DFT results

* FeZn6 [Fm-3m], +3% biaxial strain in the (111) plane, other dimensions held: EV93 D(E) averaged from about 0.2 eV below to about 0.2 eV above E_F 0.257 states/eV per atom, spin polarisation near the Fermi level 46.31 %
* Cd3SbI3 [Pm-3m]: WC D(E) averaged from about 0.2 eV below to about 0.2 eV above E_F 0.325 states/eV per atom
* Pd-Pt-Al compound Pd2Pt2Al [I4/mmm], +3% uniaxial deformation along [100]: hybrid DFT (HSE06) D(E) averaged from about 0.2 eV below to about 0.2 eV above E_F 0.453 states/eV per atom
* Lu-Pt-In compound Lu2Pt2In [P4/mbm]: hybrid DFT (HSE06) (remark: doubtful) D(E) averaged from about 0.2 eV below to about 0.2 eV above E_F 0.365 states/eV per atom
* aluminum boride (AlB2) [P6/mmm], +2% uniaxial deformation along [11-20]: HSE12s D(E) averaged from about 0.2 eV below to about 0.2 eV above E_F 0.107 states/eV per atom, strain energy 5.956 meV per atom, uniaxial tensile stress (negative in compression) 11.42 GPa
* titanium tantalum chromium carbide (Ti4TaCrC4) [P3m1]: DFT-PBEsol D(E) averaged from about 0.2 eV below to about 0.2 eV above E_F 0.521 states/eV per atom, spin polarisation near the Fermi level -10.50 %
* copper lead telluride (Cu2PbTe3) [Imm2], at p = 2 GPa: hybrid DFT (HSE06) D(E) averaged from about 0.2 eV below to about 0.2 eV above E_F 0.098 states/eV per atom
* Sr2MoAgO6 [C2/m]: DFT (LDA) D(E) averaged from about 0.2 eV below to about 0.2 eV above E_F 0.392 states/eV per atom
* Ce-Li-Au compound CeLi2Au3 [P4/mmm]: DFT-PBEsol D(E) averaged from about 0.2 eV below to about 0.2 eV above E_F 1.038 states/eV per atom
* Ta-Cr-Ga compound TaCr2Ga [P4/mmm]: DFT (r2SCAN) D(E) averaged from about 0.2 eV below to about 0.2 eV above E_F 0.571 states/eV per atom, ⟨v_F⟩ 3.404 10⁵ m/s, spin polarisation near the Fermi level -55.28 %, largest atomic spin magnetic moment 2.294 μB
* Ta-Ru compound Ta4Ru3 [P6/mmm]: DFT-PBEsol D(E) averaged from about 0.2 eV below to about 0.2 eV above E_F 1.426 states/eV per atom
* Y-Au-Mg compound Y2AuMg [Fm-3m], (111) in-plane biaxial strain of -1%: DFT-PBEsol D(E) averaged from about 0.2 eV below to about 0.2 eV above E_F 0.867 states/eV per atom, ⟨v_F⟩ 3.276 10⁵ m/s, strain energy 1.618 meV per atom, mean in-plane stress σ_∥ (positive = tensile) -1.179 GPa
* zirconium titanium vanadium sulfide (ZrTiVS6) [Cm]: DFT (r2SCAN) D(E) averaged from about 0.2 eV below to about 0.2 eV above E_F 0.205 states/eV per atom, spin polarisation near the Fermi level 90.32 %, largest atomic spin magnetic moment 1.070 μB
* Pu-Rh-In compound Pu2Rh2In [P4/mbm], under +4.5% shear between [110] and [001]: PBEsol+D3(BJ) D(E) averaged from about 0.2 eV below to about 0.2 eV above E_F 2.694 states/eV per atom, spin polarisation near the Fermi level 82.53 %, largest atomic spin magnetic moment 4.571 μB
* In-Pd-Au-Sn compound In2PdAu3Sn3 [P3m1]: DFT (r2SCAN) D(E) averaged from about 0.2 eV below to about 0.2 eV above E_F 0.338 states/eV per atom
* TaNb3AsP3 [Cm], (001) in-plane biaxial strain of -1.5%: TPSS D(E) averaged from about 0.2 eV below to about 0.2 eV above E_F 0.135 states/eV per atom
* La-Pd-Au compound La2Pd2Au3 [C2/m]: DFT (LDA) D(E) averaged from about 0.2 eV below to about 0.2 eV above E_F 0.449 states/eV per atom
* CuNi5Al2 [I4/mmm]: DFT-PBEsol D(E) averaged from about 0.2 eV below to about 0.2 eV above E_F 0.747 states/eV per atom
* platinum boride (Pt4B) [R-3m]: SCAN D(E) averaged from about 0.2 eV below to about 0.2 eV above E_F 0.578 states/eV per atom
* LiS [F-43m]: BEEF-vdW D(E) averaged from about 0.2 eV below to about 0.2 eV above E_F 1.603 states/eV per atom, ⟨v_F⟩ 2.510 10⁵ m/s, total-energy difference E − E_P63/mmc 592.1 meV per atom
* Ni2CoPb [F-43m]: MGGAC D(E) averaged from about 0.2 eV below to about 0.2 eV above E_F 0.696 states/eV per atom, ⟨v_F⟩ 4.987 10⁵ m/s, spin polarisation near the Fermi level -40.77 %, largest atomic spin magnetic moment 1.772 μB
* Li3BiTe4 [I4/mmm]: DFT (r2SCAN) (remark: doubtful) D(E) averaged from about 0.2 eV below to about 0.2 eV above E_F 0.895 states/eV per atom
* MnBGe [P2_1/m], cell parameters taken from MnBSi: hybrid DFT (HSE06) D(E) averaged from about 0.2 eV below to about 0.2 eV above E_F 0.036 states/eV per atom
* Cu-Au-Sn compound CuAuSn [I4/mmm], +3.6% [100] uniaxial strain, lateral dimensions fixed: r²SCAN+SOC D(E) averaged from about 0.2 eV below to about 0.2 eV above E_F 0.302 states/eV per atom